Simulation summary

Task: estimate the LC-ωPBE-D3(BJ)/SMD//B3LYP-D4 result for the aqueous oxidation of the Si-H bond of Si(OSiH3)(SiH3)(OH)-H (a cluster model of silicon with oxygen) by peracetic acid (3 further explicit waters, etchant at 1 mol/L, multistep oxidation) (remark: this method missed its lab check; the change with temperature is unreliable).
Answer: log10 k (Eyring, per bond, k in s⁻¹, 80 °C, 1 M etchant) -5.2

Task: estimate the PBE0-D3(BJ)/SMD//B3LYP-D4 result for Si-O bond breaking by F⁻(aq) in SiO2 modeled as a Si(OH)3-OSiH3 cluster (4 further explicit waters, etchant at 1 mol/L, associative path) (remark: this method missed its lab check; the change with temperature is unreliable).
Answer: log10 k (Eyring, per bond, k in s⁻¹, 80 °C, 1 M etchant) 2.7

Task: estimate the ωB97M-V/C-PCM//B3LYP-D4 result for the aqueous cleavage of the Si-O bond of Si(CH3)3-OSi(OH)3 (a cluster model of a silylated oxide or low-k film) by HF with H3PO4 (3 further explicit waters, etchant at 1 mol/L, its parts already together, direct path with no adduct) (remark: this method missed its lab check; the change with temperature is unreliable).
Answer: log10 of the Eyring rate constant per bond (s⁻¹) at 80 °C and 1 M preassociated etchant -4.0 and log10 of the Eyring rate constant per bond (s⁻¹) at 160 °C and 1 M preassociated etchant -2.8

Task: estimate the DLPNO-CCSD(T)/CBS//B3LYP-D4 plus ωB97M-V/SMD solvation result for B-O bond breaking by F⁻(aq) in B2O3 modeled as a B(OH)2-OB(OH)2 cluster (3 further explicit waters, etchant at 1 mol/L, associative path) (remark: this method missed its lab check; the change with temperature is unreliable).
Answer: log10 k (Eyring, per bond, k in s⁻¹, 80 °C, 1 M etchant) 0.9

Task: estimate the PBE0-D3(BJ)/SMD//B3LYP-D4 result for the aqueous cleavage of the Si-O bond of Si-OH at a corner of the cage Si4O6, whose other corners bear H (a cluster model of SiO2) by HF with H3O⁺ (3 further explicit waters, etchant at 1 mol/L, its parts already together, associative path) (remark: this method missed its lab check; the change with temperature is unreliable).
Answer: log10 of the Eyring rate constant per bond (s⁻¹) at 80 °C and 1 M preassociated etchant 3.5

Task: estimate the ωB97M-V/C-PCM//B3LYP-D4 result for breaking of the W–O bond in the WO3 model compound WO2(OH)-OWO2OH by ethanoic acid under aqueous conditions (3 further explicit waters, etchant at 1 mol/L, a path on which the metal first binds the new group) (remark: this method missed its lab check; the change with temperature is unreliable; rough, as its top isn't a saddle; the metal has fewer neighbors than in many solids, so may react far more easily than its film; the metal may hold too few waters; ωB97M-V's barriers on metals are below measured ones; forms with a further bridge, which can be much lower, were left out).
Answer: log10 k (Eyring, per bond, k in s⁻¹, 80 °C, 1 M etchant) 3.1

Q: What does ωB97M-V/C-PCM//B3LYP-D4 give for the aqueous cleavage of the Si-Si bond of SiH2(OH)-SiH2SiH3 (a cluster model of silicon) by F⁻ (3 further explicit waters, etchant at 1 mol/L, associative path) (remark: this method missed its lab check; the change with temperature is unreliable)?
A: The log10 k (Eyring, per bond, k in s⁻¹, 80 °C, 1 M etchant) is 5.1.

Task: estimate the LC-ωPBE-D3(BJ)/SMD//B3LYP-D4 result for the aqueous cleavage of the Hf-O bond of Hf(OH)3-OHf(OH)3 (a cluster model of HfO2) by F⁻ (1 further explicit water, etchant at 1 mol/L, a path on which the metal first binds the new group) (remark: this method missed its lab check; the change with temperature is unreliable; the metal has fewer neighbors than in many solids, so may react far more easily than its film; the metal may hold too few waters; with so few waters the separated reactants lie too high, so the etchant seems too reactive; ωB97M-V's barriers on metals are below measured ones; forms with a further bridge, which can be much lower, were left out).
Answer: log10 k (Eyring, per bond, k in s⁻¹, 80 °C, 1 M etchant) 3.2

Task: estimate the PBE0-D3(BJ)/SMD//B3LYP-D4 result for the aqueous cleavage of the Si-N bond of Si(OH)3-N(CH3)2 (a cluster model of SiCN) by HF (3 further explicit waters, etchant at 1 mol/L, associative path) (remark: this method missed its lab check; the change with temperature is unreliable; ωB97M-V's Si-N barriers are far below those from measured etch rates).
Answer: log10 k (Eyring, per bond, k in s⁻¹, 80 °C, 1 M etchant) 9.9

Task: estimate the ωB97M-V/C-PCM//B3LYP-D4 result for Si–Si bond scission in Si(SiH3)F2-SiH3 (Si cluster model) by aqueous F⁻ in the presence of NH4⁺ (3 further explicit waters, etchant at 1 mol/L, its parts already together, associative path) (remark: this method missed its lab check; the change with temperature is unreliable).
Answer: log10 of the Eyring rate constant per bond (s⁻¹) at 80 °C and 1 M preassociated etchant 4.0

Task: estimate the r2SCAN-D4/SMD//B3LYP-D4 result for the cleavage of the Si–H bond in SiH(SiH3)2-H (Si cluster model) by aqueous HF2⁻ (3 further explicit waters, etchant at 1 mol/L, associative path) (remark: this method missed its lab check; the change with temperature is unreliable).
Answer: log10 k (Eyring, per bond, k in s⁻¹, 80 °C, 1 M etchant) 1.5

Task: estimate the r2SCAN-D4/SMD//B3LYP-D4 result for GeH2(SiH3)–SiH3 + H2O (aqueous Ge–Si cleavage assisted by H3PO4, SiGe cluster model) (3 further explicit waters, etchant at 1 mol/L, direct path with no adduct) (remark: this method missed its lab check; the change with temperature is unreliable; ωB97M-V's barriers for Ge and SiGe are far above those from measured etch rates).
Answer: log10 k (Eyring, per bond, k in s⁻¹, 80 °C, 1 M etchant) -17.6 and log10 k (Eyring, per bond, k in s⁻¹, 160 °C, 1 M etchant) -13.7

Task: estimate the ωB97M-V/C-PCM//B3LYP-D4 result for F⁻-induced cleavage of the Ge–O bond in a Ge(OH)2F-OSiH3 cluster representing the oxide of SiGe in water (3 further explicit waters, etchant at 1 mol/L, associative path) (remark: this method missed its lab check; the change with temperature is unreliable).
Answer: log10 k (Eyring, per bond, k in s⁻¹, 80 °C, 1 M etchant) 4.2

Q: What does r2SCAN-D4/SMD//B3LYP-D4 give for Si-H bond cleavage in SiH(GeH3)F-H (a cluster model of SiGe) by F⁻ in aqueous solution (3 further explicit waters, etchant at 1 mol/L, associative path) (remark: this method missed its lab check; the change with temperature is unreliable)?
A: The log10 k (Eyring, per bond, k in s⁻¹, 80 °C, 1 M etchant) is 0.1.

Task: estimate the LC-ωPBE-D3(BJ)/SMD//B3LYP-D4 result for the aqueous cleavage of the Si-O bond of Si(OH)3-OSiH3 (a cluster model of SiO2) by NH3 (3 further explicit waters, etchant at 1 mol/L, associative path) (remark: this method missed its lab check; the change with temperature is unreliable).
Answer: log10 k (Eyring, per bond, k in s⁻¹, 80 °C, 1 M etchant) -6.0

Task: estimate the r2SCAN-D4/SMD//B3LYP-D4 result for the Si-N bond-breaking reaction in wet etching of silicon nitride by aqueous HF plus H3O⁺ (cluster model Si(NHSiH3)2F-NHSiH3) (3 further explicit waters, etchant at 1 mol/L, its parts already together, associative path) (remark: this method missed its lab check; the change with temperature is unreliable; ωB97M-V's Si-N barriers are far below those from measured etch rates).
Answer: log10 of the Eyring rate constant per bond (s⁻¹) at 80 °C and 1 M preassociated etchant 6.5

Q: What does LC-ωPBE-D3(BJ)/SMD//B3LYP-D4 give for HF-mediated hydrolytic cleavage of the Si–Si bond of the silicon model cluster Si(SiH3)2(OH)-SiH3 in water (3 further explicit waters, etchant at 1 mol/L, associative path) (remark: this method missed its lab check; the change with temperature is unreliable)?
A: The log10 k (Eyring, per bond, k in s⁻¹, 80 °C, 1 M etchant) is -9.6.

Task: estimate the DLPNO-CCSD(T)/CBS//B3LYP-D4 plus ωB97M-V/SMD solvation result for the aqueous cleavage of the Si-O bond of Si(CH3)3-OSi(OH)3 (a cluster model of a silylated oxide or low-k film) by OH⁻ (3 further explicit waters, etchant at 1 mol/L, associative path) (remark: this method missed its lab check; the change with temperature is unreliable).
Answer: log10 k (Eyring, per bond, k in s⁻¹, 80 °C, 1 M etchant) 0.0

Q: What does r2SCAN-D4/SMD//B3LYP-D4 give for the acid-hydrolytic rupture of the Si–N linkage of SiF3-NH2 (a molecular model of silicon nitride) by H3O⁺ in aqueous media (3 further explicit waters, etchant at 1 mol/L, associative path) (remark: this method missed its lab check; the change with temperature is unreliable; probably too high, as the hydronium must stay beside the bond; ωB97M-V's Si-N barriers are far below those from measured etch rates)?
A: The log10 k (Eyring, per bond, k in s⁻¹, 80 °C, 1 M etchant) is 3.9 and the log10 k (Eyring, per bond, k in s⁻¹, 160 °C, 1 M etchant) is 3.6.

Q: What does r2SCAN-D4/SMD//B3LYP-D4 give for the aqueous cleavage of the Si-H bond of SiH(SiH3)2-H (a cluster model of silicon) by water (helped by ethylenediamine) (3 further explicit waters, etchant at 1 mol/L, associative path) (remark: this method missed its lab check; the change with temperature is unreliable)?
A: The log10 k (Eyring, per bond, k in s⁻¹, 80 °C, 1 M etchant) is 1.4.

Q: What does DLPNO-CCSD(T)/CBS//B3LYP-D4 plus ωB97M-V/SMD solvation give for the aqueous cleavage of the Si-C bond of Si(OH)3-CH2Cl (a cluster model of a low-k film, as made or after a plasma) by water (3 further explicit waters, in pure water, associative path) (remark: this method missed its lab check; the change with temperature is unreliable)?
A: The common logarithm of the transition-state theory (TST) rate per bond per second in pure water at 80 °C is -15.3 and the common logarithm of the transition-state theory (TST) rate per bond per second in pure water at 160 °C is -11.8.

Task: estimate the r2SCAN-D4/SMD//B3LYP-D4 result for the aqueous reaction Si(NH2)2NH(SiH2NH) (ring cluster model of silicon nitride) + OH⁻ with Si–N cleavage at Si(NH2)2-NH (3 further explicit waters, etchant at 1 mol/L, associative path) (remark: this method missed its lab check; the change with temperature is unreliable; ωB97M-V's Si-N barriers are far below those from measured etch rates).
Answer: log10 k (Eyring, per bond, k in s⁻¹, 80 °C, 1 M etchant) 3.6

Q: What does r2SCAN-D4/SMD//B3LYP-D4 give for the aqueous cleavage of the Si-O bond of SiF3-OB(OH)3⁻ (a cluster model of borosilicate glass) by HF with H3O⁺ (3 further explicit waters, etchant at 1 mol/L, its parts already together, associative path) (remark: this method missed its lab check; the change with temperature is unreliable)?
A: The log10 of the Eyring rate constant per bond (s⁻¹) at 80 °C and 1 M preassociated etchant is 8.5.

Q: What does r2SCAN-D4/SMD//B3LYP-D4 give for Ge-Si bond oxidation in an aqueous medium with HO2⁻ as the oxidant (SiGe represented by a Ge(SiH3)(OH)2-SiH3 cluster) (3 further explicit waters, etchant at 1 mol/L, multistep oxidation) (remark: this method missed its lab check; the change with temperature is unreliable; another path, with a much lower barrier, may be taken instead; ωB97M-V's barriers for Ge and SiGe are far above those from measured etch rates)?
A: The log10 k (Eyring, per bond, k in s⁻¹, 80 °C, 1 M etchant) is 8.3.